## monoclinic HfO2 (P21/c), Ba on Hf's site next to N on O's site, charge +2, spin 1/2, on the O site with 3 Hf at a mean 2.08 Å, about C1 symmetry, nucleus: O with 1 N at 1.34 Å, 2 Hf at 2.11 to 2.53 Å and 1 Ba at 2.46 Å, 1.34 Å from the atom with the most spin
r2SCAN on HSE06 geometries results
e²qQ/h for ¹⁷O: -12.5 MHz
atomic spin population (Voronoi partitioning): 0.140 electrons

## α-Al2O3 (R-3c, No. 167), La_Al–Y_Al center, charge -1, spin 1/2, about C1 symmetry, nucleus: O with 2 Al at 1.78 to 1.93 Å, 1 Y at 2.08 Å and 1 La at 2.34 Å, 2.08 Å from the atom with the most spin
r2SCAN on HSE06 geometries results
e²qQ/h for ¹⁷O: -4.28 MHz
atomic spin population (Voronoi partitioning): 0.064 electrons